Simulation summary

According to r2SCAN, V₅IrBe₂ (space group No. 115) (NSP calculation) has a V/N of 12.1 Å3/atom.
According to r2SCAN+D4, ordered Au₃Se₀.₅S₁.₅ (space group No. 3) has a V/N of 23.6 Å3/atom.
At the r2SCAN level, ZnCo2O4 (space group Fd-3m) shows a mass density of 6.27 g/cm³, a formation energy ΔEcp relative to the most competing phases of -73 meV/atom and an atomisation energy per atom of 4.68 eV atom⁻¹.
At the PBEsol+DMFT at 600 K, paramagnetic level, CsNiO₂ (space group No. 12) (double counting: following, kelvin: 600) shows a DMFT-calculated electronic gap of the paramagnet of 1.5 eV, a maximum persistent local moment μ_loc (one Cartesian component, paramagnetic DMFT) of 1.1 Bohr magnetons and a largest instantaneous local magnetic moment along one axis from DMFT of 1.35 Bohr magnetons.
According to HSE06, LiNb(BO₃)₂ (space group No. 148) has a V/N of 9.9 Å3/atom.
According to r2SCAN, MnOsF6 (space group P-1) has a V/N of 13.4 Å3/atom.
At the r2SCAN+rVV10 level, Tl₂ReO₂F₄ (space group No. 12) shows a ΔHf of -2.01 eV atom⁻¹.
At the HSE06 level, W₄Si₈N₁₆Se₃ (space group No. 2) shows a calculated minimum direct band gap of 2.47 eV.
According to r2SCAN+rVV10, Ba₃LaAs₃ (space group No. 161) has a net magnetic moment μ of 0.00 Bohr magnetons per atom.
According to r2SCAN+rVV10, NiThI₆ (space group No. 146) (remark: the magnetic order is undecided) has a maximum magnetic moment on an individual atom of 1.45 Bohr magnetons, a saturation magnetization of 0.07 T and an energy advantage of parallel spin alignment over the best alternative arrangement of 0.0 meV per magnetic atom.
At the r2SCAN+D4 level, H₃Cl₃O₂ (space group No. 8) shows a calculated Eg of 2.97 eV.
At the PBE level, Mn₅PtSn₂ (space group No. 123) shows a ΔHf of 0.01 eV atom⁻¹.
At the r2SCAN level, LiOCN (space group I-4) shows a mass density of 1.65 g/cm³ and an atomisation energy per atom of 5.27 eV atom⁻¹.
At the PBEsol level, FeTiSiO₅ (space group No. 9) shows a net magnetic moment μ of 0.00 Bohr magnetons per atom.
According to r2SCAN, Mn₂CoCuAs₂ (space group No. 122) has a mass density of 7.00 g/cm³, a formation energy ΔEcp relative to the most competing phases of 99 meV/atom, an atomisation energy per atom of 3.69 eV atom⁻¹ and a N(EF) of 0.23 per eV per atom.
At the r2SCAN+U level, SrLaCuFeO5 (space group Pmm2) shows a V/N of 12.9 Å3/atom.